DFT results

- bcc Mo Σ5 (210)[001] symmetrical tilt grain boundary with In impurity, area per solute atom of 0.89 nm²: RPBE (remark: the same calculation in r2SCAN missed its lab check) minimum segregation energy over all sites, relative to a substitutional site in bulk Mo (negative if bound) -1.07 eV